Simulation summary

1. Nb5LaK2O15 [P4/mbm, no. 127], -1.2% (001) biaxial strain: BEEF-vdW mean electron effective mass 0.76 electron masses
2. GeSeS [P-4m2, no. 115]: SOGGA11-X calculated smallest direct gap 3.050 eV
3. Ge2Sb2Se5 [Cm], +1% uniaxial strain along [100]: GW (G₀W₀@HSE06) calculated band gap 0.29 eV
4. Gd3YCd12 [P-6m2]: DFT (r2SCAN) volume 23.5 Å³ per atom
5. MoSr3O6 [C2/m, no. 12], uniaxial strain ∥ [010]: -1.5%: DFT (r2SCAN) volume 14.8 Å³ per atom
6. Ga4B2N4AsP [Cm, no. 8]: DFT (r2SCAN) formation energy -0.43 eV per atom
7. Sn2Rh [I4/mcm, no. 140]: DFT (PBEsol) density of states within about 0.2 eV of the Fermi level 0.396 states/eV per atom
8. KH [Fm-3m, no. 225]: HSE06@PBE calculated smallest direct gap 4.501 eV
9. C2N2O6S2 [C2/c], at 6 GPa: HSE12s mean electron effective mass 2.65 electron masses
10. Al4CN2Se [I-42m, no. 121]: DFT (r2SCAN) elastic constant C33 204.8 GPa, elastic constant C44 132.2 GPa, Poisson's ratio (Hill average) 0.238, longitudinal speed of sound in a polycrystal 8.805 km/s, transverse speed of sound in a polycrystal 5.166 km/s, elastic Debye temperature 722.9 K
11. Nb5W4Ta [P4/mmm]: SevenNet-l3i5 (machine-learned potential) (remark: without LO-TO splitting) highest zone-center phonon frequency 215 cm⁻¹
12. Zn3SeTe2 [C222, no. 21], +1.5% (001) biaxial strain: DFT (r2SCAN) calculated band gap 0.65 eV
13. ZrTeSe2 [Pm, no. 6]: r²SCAN+D3(BJ) volume 25.9 Å³ per atom
14. NbCuO3 [P2_1/c, no. 14], under biaxial strain of +1.6% in the (100) plane, other dimensions fixed: DFT (r2SCAN) mean distance to the nearest neighbour 1.926 Å, shortest distance from Nb to its first shell of neighbours 1.880 Å, longest distance from Nb to its first shell of neighbours 2.247 Å
15. HfCdCu2Se2Te2 [Fmm2, no. 42]: PET-MAD-S 1.6 (machine-learned potential) lowest optical phonon at the zone centre (negative if imaginary) 44.62 cm⁻¹
16. Cu2Au9Mn [P4/mmm, no. 123], P = 10 GPa: DFT (PBEsol) net magnetic moment 0.36 μB per atom
17. NiW3Hf2 [C2, no. 5], P = 8 GPa: HSE12s density of states within about 0.2 eV of the Fermi level 0.547 states/eV per atom
18. VTe3 [P2_1/m, no. 11]: r²SCAN+rVV10 net magnetic moment 0.21 μB per atom
19. CH4N2S [P-42_1m, no. 113]: HSE06+BSE binding energy of the lowest direct exciton 2.471 eV, energy of the lowest bright exciton 4.088 eV, refractive index at 589 nm with excitons 1.841
20. Ba3Ge2Si2 [Immm, no. 71]: rVV10 density of states within about 0.2 eV of the Fermi level 0.593 states/eV per atom
21. Al2Ni2RhCu [Amm2, no. 38]: DFT (PBEsol) volume 12.1 Å³ per atom
22. AuLaCd2Te4 [P2/m, no. 10]: hybrid DFT (HSE06) density of states within about 0.2 eV of the Fermi level 0.065 states/eV per atom
23. NaBaCdAs [P4/nmm], on the lattice of NaBaCdSb: DFT (PBEsol) (remark: doubtful) density of states within about 0.2 eV of the Fermi level 0.505 states/eV per atom
24. Ag7AuCd2Sb [Cm], on the lattice of Ag7AuGa2Sb: hybrid DFT (HSE06) calculated band gap 0.00 eV